| Crystal | Space group | Case | Theory | Remark | Result |
|---|---|---|---|---|---|
| SnZrHfS6 | P3m1, no. 156 | - | PET-OMat-S+D3(BJ) (machine-learned potential) | - | Hill shear modulus 26.88 GPa; Hill-averaged Young's modulus 66.29 GPa; elastic modulus C11 137.5 GPa; elastic modulus C12 34.75 GPa; elastic modulus C13 10.76 GPa; elastic modulus C33 45.72 GPa |
| TbRhSi3 | I4mm | - | PBE | - | net spin moment 1.16 Bohr magnetons per atom |
| collapsed tetragonal CaFe2As2 | I4/mmm | - | AM05 | - | enthalpy of formation -0.53 eV atom⁻¹ |
| GaInN2 | P-4m2, no. 115 | - | GFN1-xTB (tight binding) | without LO-TO splitting | highest Γ-point phonon frequency 437 cm⁻¹ |
| Ge3SSeTe | Cm | - | PBE0@PBE | - | calculated E_g^dir 1.471 eV |
| SbCoO3 | P4mm, no. 99 | under 6 GPa pressure | r2SCAN | - | N(E) within ~0.2 eV of E_F 0.105 states/eV per atom |
| Ni6MoSi6 | P6/mmm | -1.2% biaxial strain in the (0001) plane | PBE | - | E_strain 4.277 meV atom⁻¹; average in-plane stress (tensile positive) -4.719 GPa |
| Al4Cu | Ccce, no. 68 | - | PBE | - | N(E) within ~0.2 eV of E_F 0.332 states/eV per atom |
| PdMgTe4 | P2_1/c, no. 14 | - | HSE06 | - | calculated band gap 0.00 eV |
| Ni2W4C | Fd-3m, no. 227 | - | PBE | - | enthalpy of formation -0.09 eV atom⁻¹ |
| As2Se3 | - | two-dimensional structure | PBEsol | - | lowest Γ-point phonon frequency excluding acoustic modes (imaginary reported as negative) 22.52 cm⁻¹ |
| AlGaNAs | P3m1, no. 156 | uniaxially strained by -0.75% along [0001] | PBE | - | lattice parameter along the a axis 3.565 Å; cell parameter along the c axis 6.003 Å; density ρ 4.665 g/cm^3; average nearest-neighbour interatomic distance 2.104 Å; d_min(As–first shell) 2.344 Å; longest As bond length in the first coordination shell 2.489 Å |